Simulation summary

4H-silicon carbide, Re-on-C substitution, 4H, Re_C(k), q = +3, Re atom relaxed off-site; PBEsol (remark: from a small supercell, whose images affect the defect strongly); on-site force constant of Re along the softest direction 17.4 eV/Å²; on-site IFC of Re (intermediate axis) 27.8 eV/Å²; maximum principal value of the onsite force-constant tensor Φ<sub>ii</sub> of the rhenium atom 32.3 eV/Å²
gallium nitride, Re-on-Ga substitution, +2 charge state with 2 unpaired e⁻; HSE06 (remark: from a small supercell, whose images affect the defect strongly); on-site force constant of Re along the softest direction 27.5 eV/Å²; on-site IFC of Re (intermediate axis) 32.5 eV/Å²; maximum principal value of the onsite force-constant tensor Φ<sub>ii</sub> of the rhenium atom 32.5 eV/Å²